Simulation summary

CoMoN2 [P63mc] / DFT-HSE06 / total magnetic moment per atom: 0.71 μ_B/atom
Fe2NiZnC [P4/mmm] / DFT-r2SCAN / total magnetic moment per atom: 0.95 μ_B/atom